DFT results

Q: What does DFT-HSE06 give for Cs2CuInCl6 (space group P-6m2)?
A: The calculated bandgap is 1.42 eV.

Task: estimate the optB86b-vdW result for Ac1 S1 Te2 (space group Cmcm).
Answer: exfoliation energy 26.3 meV/Å²

Q: What does DFT-HSE06 give for Ag1 C4 Cu1 Rb2 (space group P-3m1)?
A: The magnetization M is 0.00 μB per atom.

Q: What does DFT-r2SCAN give for Ga2 Ti1 Zr1 (space group P4/mmm)?
A: The theoretical density is 6.77 g/cm³, the cohesive energy per atom is 4.53 eV per atom and the density of states at the Fermi level is 0.641 per eV per atom.

Q: What does DFT-PBE give for NpPdPb (space group P63/mmc)?
A: The calculated bandgap is 0.00 eV.

Q: What does DFT-PBE give for LaNiAl4 (space group Cmcm)?
A: The magnetization M is 0.00 μB per atom.

Q: What does r2SCAN+U give for Lu2Mo2O7 (space group I41/a)?
A: The transport spin polarization for the optimal current direction is 0.0 %, the maximum altermagnetic spin splitting is 0.00 eV and the avg. altermagnetic splitting ΔE_avg is 0.000 eV.

Q: What does DFT-r2SCAN give for As3 Mo3 Rb1 (space group P6_3/m)?
A: The average volume per atom is 25.1 Å³ per atom.

Task: estimate the HSE06+D3 result for K4 Nb1 O12 Os2 Ta1 (space group I4_1/amd).
Answer: maximum local moment m_max 1.29 Bohr magnetons, magnetisation μ0M 0.00 T and energy of the lowest non-ferromagnetic order relative to the ferromagnetic state -185 meV per magnetic atom

Task: estimate the DFT-PBE result for B2 C2 Hf2 Ta1 (space group Immm).
Answer: calculated bandgap 0.00 eV

Task: estimate the r2SCAN+rVV10 result for As2 K1 Nb1 O8 (space group R-3).
Answer: theoretical density 3.91 g/cm³, formation energy ΔEcp relative to the most competing phases 28 meV per atom and cohesive energy per atom 4.99 eV per atom

Task: estimate the r2SCAN+U result for Na2 Ni1 O6 Rh1 (space group R3).
Answer: magnetization M 0.00 μB per atom

Q: What does DFT-HSE06 give for La1 Pb1 Se6 Tl1 (space group I422)?
A: The calculated minimum direct energy gap is 1.53 eV.

Task: estimate the DFT-PBE result for B6 Ca3 Rh8 (space group Fmmm).
Answer: ΔEf -0.63 eV per atom

Task: estimate the r2SCAN+rVV10 result for TiF4 (space group P21/m) (no spin).
Answer: calculated minimum direct energy gap 4.80 eV

Task: estimate the HSE06+D3 result for PdAs2O6 (space group P-31m).
Answer: calculated bandgap 3.02 eV

Q: What does DFT-r2SCAN give for Ca2BC2N2(CN) (space group Cm)?
A: The ΔEf is -0.37 eV per atom.

Q: What does DFT-r2SCAN give for Nb5W2Re2Sn (space group R-3m)?
A: The ΔEf is -0.16 eV per atom.

Q: What does DFT-PBE give for V1 W1 Zr1 (space group P3m1)?
A: The average volume per atom is 17.7 Å³ per atom.

Q: What does r2SCAN+U give for GdCrO4 (space group I41/amd)?
A: The theoretical density is 5.56 g/cm³.

Task: estimate the rev-vdW-DF2 result for BrCl3O (space group P21).
Answer: average volume per atom 25.8 Å³ per atom

Task: estimate the DFT-r2SCAN result for Co4 Ga4 Ge1 (space group R-3m).
Answer: bulk modulus B 176 GPa

Task: estimate the DFT-r2SCAN result for Al2 O7 Si1 Sr2 (space group P2_1).
Answer: average volume per atom 13.5 Å³ per atom

Q: What does DFT-r2SCAN give for N2 Na1 V1 (space group Pna2_1)?
A: The ΔEf is -0.93 eV per atom.

Task: estimate the DFT-r2SCAN result for Be1 Li4 N2 (space group R-3m).
Answer: magnetization M 0.00 μB per atom

Task: estimate the rev-vdW-DF2 result for Cl1 I2 Si1 (space group C2/m).
Answer: ΔEf -0.62 eV per atom

Task: estimate the DFT-r2SCAN result for Cu1 N2 P1 (space group P-4m2).
Answer: theoretical density 5.32 g/cm³ and formation energy ΔEcp relative to the most competing phases 167 meV per atom

Task: estimate the DFT-r2SCAN result for As4 In2 Sr3 (space group Pnnm).
Answer: magnetization M 0.00 μB per atom

Task: estimate the DFT-PBE result for LaFe3Co2 (space group P6/mmm).
Answer: magnetization M 1.67 μB per atom

Q: What does DFT-r2SCAN give for LiBeOF (space group P-3m1)?
A: The theoretical density is 2.87 g/cm³, the formation energy ΔEcp relative to the most competing phases is 98 meV per atom and the cohesive energy per atom is 5.25 eV per atom.

Task: estimate the DFT-HSE06 result for IrP2 (iridium diphosphide) (space group P2_1/c).
Answer: calculated bandgap 1.16 eV
In experiments on it, the optical gap is 1.1 eV (298 K).

Q: What does r2SCAN+U+rVV10 give for Ba1 O3 V1 (space group Cmc2_1) (remark: the magnetic order is undecided)?
A: The maximum local moment m_max is 0.73 Bohr magnetons, the magnetisation μ0M is 0.14 T and the energy of the lowest non-ferromagnetic order relative to the ferromagnetic state is 0.0 meV per magnetic atom.